Simulation summary

With r²SCAN, we obtain for RuSi (#221) (strained along the (111) plane normal, no lateral cell relaxation) a lowest phonon frequency (over a small supercell's wavevectors without the translations, negative if imaginary, at 6% tensile strain) of 2.04 THz. With r2SCAN + T-matrix and Boltzmann transport, we obtain for Hf on Zn's site in ZnInGaO4 (R3m) (ordered model, charge +2, no free-carrier scattering, 1e20 defects/cm³) (remark: this method missed its lab check on dopants that give free carriers; the defect's scattering is probably a little low; the real, disordered material conducts heat much less well) a lattice thermal conductivity at 300 K (along c) of 14.6 W/(m K). With r²SCAN, we obtain for an In atom (bonded to 6 O; 3.01 Å from the defect) at interstitial H (charge -1; as H on metal; nearest metals In at 1.9 Å, In at 1.9 Å, In at 2.3 Å, In at 3.0 Å and Zn at 3.6 Å) in amorphous indium-zinc oxide (5:1 In:Zn) (remark: not checked against measurements; a learned potential made the glass; usually not the lowest form at this charge; without the cell's charged background, about 0.2 eV higher per unit of positive charge; with the core hole its sign may differ) an initial-state In 1s binding-energy shift (relative to its element's mean in the defect-free film) of -0.59 eV and an initial-state In 1s binding-energy shift (relative to the same atom without the defect) of 0.05 eV. With RPBE//r2SCAN+rVV10, we obtain for the reaction O-H* + Ti(OiPr)4 → O-Ti(OiPr)3* + iPrOH (first ligand exchange) on monoclinic HfO2(-111) surface, hydroxylated to 2.3 terminal OH nm⁻² and 2.3 bridging OH nm⁻², with 2.3 H2O nm⁻² (1.31 nm² surface cell) (remark: not checked against measurements) an adsorption energy before reaction (negative if bound) of 1.47 eV, a reaction energy (from the separated reactants to the separated products) of 0.62 eV, a reaction energy (from the separated reactants to the separated products, at the best site found) of 0.26 eV and a reaction energy (from the separated reactants to the adsorbed products, before desorption) of 1.44 eV. With r²SCAN, we obtain for a defect pair of substitutional F on the C site and a C antisite on the Si site (FC–CSi) in 4H-SiC (polytype 4H, defect charge -1, positions: C (4-fold Si coordination, 1.88-1.90 Å) and Si (4-fold C coordination, 1.89-1.90 Å)) a Bader charge of C (one atom 4.8 Å from the defect's centre) of -2.73 e. Calculations on the band of the Si-O stretch of O bonded to Mg and Si (the lower in wavenumber of 2 such; one mode per cell) at the reacting site before the step Mg-O-H* + Hf(NMe2)4 → Mg-O-Hf(NMe2)3* + HNMe2 (earlier: MgCp2 binds at O-H and loses Cp as CpH, then H2O replaces the grafted group's Cp with OH, releasing CpH) on OH-terminated α-cristobalite SiO2(101) with 4.9 single Si-OH groups per nm² (cell area 1.6 nm²) with rev-vdW-DF2 (remark: such values missed their lab check in r2SCAN+rVV10; other bonds also changed, which the equation doesn't show) yield a harmonic wavenumber of 1017 cm-1. Calculations on Mg at the fcc Cu Σ9 (114)[1-10] symmetric tilt GB (solute on the Cu site 3.6 Å away from the interface plane, boundary area of 1.08 nm² per solute atom) with r²SCAN (remark: this method missed its lab check) yield a segregation energy from a substitutional site in bulk Cu (negative if bound) of -0.13 eV. Calculations on the splitting of surface-bound SiH3Cl into surface-bound SiH2Cl and one hydrogen adatom on the Si termination of C54-TiSi2(111) precovered with CH3 at an areal density of 10.3 nm⁻² (surface cell area 1.36 nm²) with harmonic transition-state theory on r2SCAN+rVV10//rev-vdW-DF2 (remark: the same calculation in rev-vdW-DF2 missed its lab check on clean surfaces' barriers; the surface itself rearranges; the layer rearranges into a lower form than its reference; the layer has a lower arrangement that the search missed; counts from the reactant's rearranged layer; the top may be too high, as its layer is in a higher form than the reactant's; may include a further rebuilding of the surface; the barrier may be too low, as DFT didn't follow the whole path) yield a log10 of the forward rate constant in s⁻¹ (200 °C) of -10.1, a log10 of the forward rate constant in s⁻¹ (300 °C) of -6.6 and a log10 of the forward rate constant in s⁻¹ (400 °C) of -4.1. Calculations on Sn interstitial in a-Si2N2O (q = +2, EF = Eg/2 above the VBM, average of the lowest-energy sites of all cells) with DD-PBE0 on r2SCAN geometries (remark: not checked against measurements; a learned potential made the glass; the guest binds to a flaw of the glass in some cells) yield a solution energy (against a free Sn atom) of -0.40 eV. Calculations on F on O's site in amorphous In-Ga-Zn oxide (In:Ga:Zn = 1:1:2) (at an O site originally bonded to In at 2.04 Å, Zn at 2.07 Å, Zn at 2.10 Å, In at 2.17 Å) with r²SCAN (remark: a learned potential made the glass; not checked against measurements; one site in one model) yield a reaction energy of filling the O vacancy (negative if favourable) (from ½F2, charge 0 when empty and +1 when filled, Fermi level at the conduction band minimum) of -4.27 eV. Calculations on Hf adatom at a close-packed Mo(110) step with GGA-PBEsol yield an energy at the step's foot relative to the terrace of -1.072 eV. Calculations on gaseous Co(CH3NC(CH3)NCH2)(Me-amd) (Me-amd: N,N'-dimethylacetamidinate) with PBE0-D3(BJ)//ωB97X-D3(BJ) (remark: spin-contaminated) yield an energy of the quintet relative to the triplet of 4.4 kJ/mol and an energy of the singlet relative to the triplet of 47.0 kJ/mol. Calculations on the band of the skeletal bend at CH bonded to two C and Si (mixed with the Si-C stretch of CH bonded to two C and Si; bend of CH bonded to two C; the lower in wavenumber of 2 such; one mode per cell) at the reacting site after the step Si-H* + CoCp2 → Si-C5H5* + CoH(C5H5) on Si(100)-(2×1):H with one H bonded to each Si of every dimer (cell area 1.2 nm²) with GGA-PBEsol (remark: the product may have lower forms) yield a harmonic wavenumber of 676 cm-1. Calculations on C on O's site next to Mg on Hf's site in HfZrO4 (Pc) (polar orthorhombic phase, Hf and Zr in alternate (001) planes, charge -2, on the O site with 2 Hf at 2.04 to 2.14 Å and 1 Zr at 2.17 Å, atom: O with 1 C at 1.53 Å, 1 Mg at 2.03 Å, 1 Zr at 2.10 Å and 1 Hf at 2.73 Å, 1.5 Å from the defect) with r2SCAN ΔSCF (remark: such values missed their lab check) yield a core-level O 1s binding-energy shift (relative to the same site in the perfect crystal) of 0.60 eV, a core-level O 1s binding-energy shift (relative to the mean over O's sites in the perfect crystal) of 0.38 eV, an initial-state part of the O 1s shift (relative to the same site in the perfect crystal) of 0.70 eV and a final-state (screening) part of the O 1s shift (relative to the same site in the perfect crystal) of -0.10 eV. With PBEsol on r2SCAN geometries, we obtain for diffusion of interstitial Fe in Zr (#194) (remark: the same calculation in r2SCAN missed its lab check) an energy of the highest saddle above the substitutional guest of 0.11 eV. With HSE06 on r2SCAN geometries, we obtain for an H atom (neighbours In at 1.92 Å (which has 4 O), In at 2.16 Å (5 O); nearest O at 2.53 and 2.68 Å) at an O vacancy holding one H (charge 0; as H on metal; the missing O was bonded to 1 In, 1 Ga and 1 Zn; nearest metals Zn at 1.7 Å, Ga at 1.8 Å, In at 2.3 Å, Zn at 3.4 Å and Zn at 3.5 Å) in amorphous In-Ga-Zn oxide (In:Ga:Zn = 5:1:6) (remark: not checked against measurements; a learned potential made the glass; it may ionize in a larger cell; this form is never the stable one in HSE06) an isotropic ¹H hyperfine coupling of 61.3 MHz, a principal ¹H hyperfine value (smallest in size) of 58.2 MHz, a principal ¹H hyperfine value (middle in size) of 59.2 MHz and a principal ¹H hyperfine value (largest in size) of 66.6 MHz. Calculations on Ag adatom at a close-packed V(110) step with GGA-PBEsol yield an energy at the step's foot relative to the terrace of -0.313 eV. Calculations on substitutional Cr on the Ti site (CrTi) in rutile (TiO2) (charge 0, spin 1, about C2 symmetry, nucleus: O with 2 Ti at 1.90 to 2.01 Å and 1 Cr at 1.93 Å, 1.93 Å from the atom with the most spin, mean of 2 alike) with r2SCAN on HSE06 geometries yield a quadrupole coupling eQVzz/h of ¹⁷O of -2.51 MHz and a net spin on the atom (in its Voronoi cell) of 0.006 electrons. Calculations on interstitial N in a stack of amorphous ZrO2 between TiN(001) electrodes with 5.2 extra O per nm² (interface #1, 0.9 Å from the electrode's outermost atomic layer, 8.6×10¹³/cm²) with LAK (remark: one site in one model; not checked against measurements) yield a formation energy at the electrode's Fermi level (against N2 molecules) of 2.19 eV. With r2SCAN+rVV10, we obtain for Sc-doped wurtzite Zn0.67Mg0.33O with Sc on 8.33% of cation sites and charge-compensating vacancies on 4.17% of cation sites (fully relaxed, single Zn26Mg16Sc4O48 SQS) (remark: not checked against measurements; functionals disagree widely) an electromechanical coupling kt² of 36.7 %. With ωB97M-V//ωB97X-D3(BJ), we obtain for the gas-phase silylation Co(tmeda)Cl2 + SiH2Cl2 → Co(SiHCl2)(tmeda)Cl + HCl (tmeda: tetramethylethylenediamine) a Eckart tunneling factor at the highest transition state (100 °C) of 1.4, a Eckart tunneling factor at the highest transition state (200 °C) of 1.2, a Eckart tunneling factor at the highest transition state (300 °C) of 1.1 and a Eckart tunneling factor at the highest transition state (400 °C) of 1.1. Calculations on Hf on Si's site near the interface of Hf0.5Zr0.5O2/SiO2 on Si(001) (1.5 Å into the amorphous SiO2 from interface 2, the first interface of SiO2 with Hf0.5Zr0.5O2, at a site bonded to 4 O) with HSE (remark: one site in one model) yield a net spin moment (charge state 0) of 0.00 μB, a length of the Hf atom's shortest bond, to O (charge state 0) of 1.918 Å and an intrinsic atomic orbital (IAO) charge of the Hf atom (charge state 0) of 1.58 e. With r²SCAN, we obtain for Os diffusing by the vacancy mechanism in NbSi2 (#180) (substitutional on the Nb site, paired with a Nb vacancy, chemical potentials limited by the elemental phases or spontaneous vacancy formation, competing compounds neglected) (remark: this method missed its lab check; an upper bound; diffusion in real samples may be far faster) an activation energy of diffusion with equilibrium vacancies (Nb-rich) of 8.78 eV and an activation energy of diffusion with equilibrium vacancies (Si-rich) of 7.18 eV. With r2SCAN+rVV10, we obtain for Ce-doped antipolar orthorhombic Pbca Hf0.5Zr0.5O2 with 12.5% of the cation sites occupied by Ce (-2% biaxial strain relative to the polar phase's (111) plane, lowest-energy orientation for this phase, one Hf14Zr14Ce4O64 SQS cell) (remark: not checked against measurements) an energy relative to the polar Pca21 film of -11.9 meV per formula unit.